Calculated properties

r2SCAN+rVV10 with HSE06 band edges gives Pt$_{3}$Si(110) on top of La$_{2}$O$_{2}$S(0001) (remark: this method failed a lab check: a barrier's change between two metals on one substrate) a Schottky barrier height for electrons of 1.88 eV and a Schottky barrier height for holes of 2.21 eV.

r2SCAN+rVV10 predicts that I4/mmm SrGa4(103) on Pnma NiGe(001) has a work of separation of 1.74 J/m², a shortest nearest-neighbor distance across the interface of 2.44 Å and a work function difference (SrGa$_{4}$ minus NiGe) of -0.515 eV.